DFT results

one sodium atom on free-standing monolayer 1H-WSe2 with a vacancy of one tungsten and three of its selenium neighbours (cut from the upper face)
functional: RPBE on r²SCAN+rVV10 geometries
remark: not checked against measurements; leaving the opening costs more
barrier to pass through the sheet from where it lands (from above): 1.09 eV
barrier to pass through the sheet from where it lands (from below): 1.04 eV

single Ti adatom on a free-standing pristine 1H-TaS2 monolayer
functional: rev-vdW-DF2
remark: not checked against measurements
barrier to pass through the sheet from where it lands: 3.58 eV

free-standing h-BN monolayer with one hexagonal ring removed and its 6 rim atoms each terminated with one H, plus one Mo adatom
functional: rev-vdW-DF2 on r²SCAN+rVV10 geometries
remark: not checked against measurements; the top is a crossing of two electronic states; a trap on the path costs more to leave; assumes that the spin changes freely
barrier to pass through the sheet from where it lands: 0.26 eV

single Ni atom on suspended pristine single-layer h-BN, 4% biaxial tension applied
functional: HSE06+rVV10 on r²SCAN+rVV10 geometries
remark: not checked against measurements
barrier to pass through the sheet from where it lands: 3.79 eV

one Bi atom on free-standing monolayer h-BN with a single B vacancy whose 3 rim atoms are replaced by O
functional: RPBE on r²SCAN+rVV10 geometries
remark: not checked against measurements; assumes that the spin changes freely
barrier to pass through the sheet from where it lands: 5.78 eV

one Bi atom on a free-standing octahedral (1T) TiS2 monolayer missing one S atom from the upper face and a nearest S atom from the lower face
functional: rev-vdW-DF2 on r²SCAN+rVV10 geometries
remark: not checked against measurements; the empty opening is metastable; assumes that the spin changes freely
barrier to pass through the sheet from where it lands: 1.38 eV

one Bi atom on free-standing monolayer 1H-WSe2 with two neighbouring empty Se columns
functional: r²SCAN+rVV10
remark: not checked against measurements; leaving the opening costs more
barrier to pass through the sheet from where it lands: 2.25 eV

one Ti atom on free-standing monolayer 1T-ZrS2 with one S vacancy in the upper face
functional: HSE06+rVV10 on r²SCAN+rVV10 geometries
remark: not checked against measurements; may not be converged; a trap on the path costs more to leave; from below, a trap on the path costs more to leave
barrier to pass through the sheet from where it lands (from above): 1.21 eV
barrier to pass through the sheet from where it lands (from below): 1.93 eV

single Cu adatom on a free-standing pristine 1H-TaS2 monolayer
functional: rev-vdW-DF2
remark: not checked against measurements
barrier to pass through the sheet from where it lands: 3.14 eV

single Nb adatom on a free-standing pristine 1H-WS2 monolayer
functional: HSE06+rVV10 on r²SCAN+rVV10 geometries
remark: not checked against measurements; a trap on the path costs more to leave; assumes that the spin changes freely
barrier to pass through the sheet from where it lands: 2.56 eV

one Na atom on free-standing monolayer h-BN with a single B vacancy, at 4% biaxial tension
functional: RPBE on r²SCAN+rVV10 geometries
remark: not checked against measurements; leaving the opening costs more
barrier to pass through the sheet from where it lands: 2.49 eV

one Hf atom on substrate-free monolayer 1H-MoS2 with an isolated O_S point defect in the top S sublayer
functional: RPBE on r²SCAN+rVV10 geometries
remark: not checked against measurements; from below, a trap on the path costs more to leave; assumes that the spin changes freely
barrier to pass through the sheet from where it lands (from above): 3.10 eV
barrier to pass through the sheet from where it lands (from below): 1.67 eV